- Pb$_7$Bi$_4$Te$_{11}$Se$_2$ (C2/m): r2SCAN+rVV10 total magnetic moment per atom 0.00 Bohr magnetons per atom
- Li$_2$Pd$_3$ (R$\bar{3}$m): r²SCAN total magnetic moment per atom 0.00 Bohr magnetons per atom
- K$_2$V$_4$O$_{10}$(SeO$_3$) (P1): r²SCAN total magnetic moment per atom 0.00 Bohr magnetons per atom
- NaLi$_2$Ba$_4$AgB$_4$S$_{12}$ (Pc): HSE total magnetic moment per atom 0.00 Bohr magnetons per atom
- MgBe$_2$S$_3$ (P3m1): HSE total magnetic moment per atom 0.00 Bohr magnetons per atom
- BaIn$_4$Se$_7$ (Pc): HSEsol total magnetic moment per atom 0.00 Bohr magnetons per atom
- MnCuAs (Pnma): r²SCAN total magnetic moment per atom 0.00 Bohr magnetons per atom
- BaSn7S8 (R3): r2SCAN+rVV10 total magnetic moment per atom 0.00 Bohr magnetons per atom
- MgGe$_3$N$_4$ (P2$_1$2$_1$2$_1$): r2SCAN+rVV10 total magnetic moment per atom 0.00 Bohr magnetons per atom
- Ti2GaGe3 (C2): r²SCAN total magnetic moment per atom 0.00 Bohr magnetons per atom
- La$_2$GeI$_2$ (R$\bar{3}$m): r2SCAN+D4 total magnetic moment per atom 0.00 Bohr magnetons per atom
- Mg$_{17}$Ga$_{12}$ (I$\bar{4}$3m): r²SCAN total magnetic moment per atom 0.00 Bohr magnetons per atom
- Fe$_9$O$_{10}$ (P$\bar{1}$): r2SCAN+U total magnetic moment per atom 0.32 Bohr magnetons per atom
- LuZrCdTl5 (P4mm): r²SCAN (remark: the magnetic order is undecided) total magnetic moment per atom 0.08 Bohr magnetons per atom
- Mg$_5$Ge$_4$Te$_9$ (P$\bar{3}$m1): HSEsol total magnetic moment per atom 0.00 Bohr magnetons per atom
- CsCl-type CaPd (Pm-3m): r²SCAN total magnetic moment per atom 0.00 Bohr magnetons per atom
- AcNbO$_4$ (I4$_1$/a): r²SCAN total magnetic moment per atom 0.00 Bohr magnetons per atom
- wurtzite zinc monoxide: r²SCAN total magnetic moment per atom 0.00 Bohr magnetons per atom [observed: ZnO (P63mc): saturation moment per atom 0.0045 μB (298 K, defect-induced, 480 nm sputtered oxygen-tuned film; thicker films diamagnetic, SQUID magnetometry)]
- LiGaTi$_2$O$_6$ (P1): r²SCAN total magnetic moment per atom 0.00 Bohr magnetons per atom
- ordered NdDyBiO$_4$Br$_{0.5}$Cl$_{0.5}$ (P4mm): r²SCAN (remark: 4f moments left out) total magnetic moment per atom 0.00 Bohr magnetons per atom
- Ba$_2$Ta$_2$O$_7$ (Cmcm): HSE total magnetic moment per atom 0.00 Bohr magnetons per atom
- Zr2VCo (Pnma): r²SCAN total magnetic moment per atom 0.00 Bohr magnetons per atom
- LaTcO$_5$ (Cmcm): r²SCAN total magnetic moment per atom 0.00 Bohr magnetons per atom
- K3LiCuSiAs3 (P21/m): r2SCAN+rVV10 total magnetic moment per atom 0.00 Bohr magnetons per atom
- Y$_2$SnO$_2$S$_2$ (R$\bar{3}$m): r²SCAN total magnetic moment per atom 0.00 Bohr magnetons per atom
- Sb$_4$AsTe$_4$ (P$\bar{3}$m1): vdW-DF-cx total magnetic moment per atom 0.00 Bohr magnetons per atom
- In$_7$As$_3$Te$_6$ (F222): HSE total magnetic moment per atom 0.00 Bohr magnetons per atom
- ordered Sr$_{0.25}$Ca$_{0.75}$SnO$_3$ (Pm): r²SCAN total magnetic moment per atom 0.00 Bohr magnetons per atom
- CoMnSe$_2$ (P$\bar{4}$m2): r²SCAN total magnetic moment per atom 0.00 Bohr magnetons per atom
- CoMn$_5$N$_4$ (P4/mmm): r²SCAN total magnetic moment per atom 0.20 Bohr magnetons per atom
- Tl$_2$BiInS$_4$ (C2/m): r²SCAN total magnetic moment per atom 0.00 Bohr magnetons per atom
- CsWReSiN$_6$ (I4$_1$/a): r²SCAN total magnetic moment per atom 0.00 Bohr magnetons per atom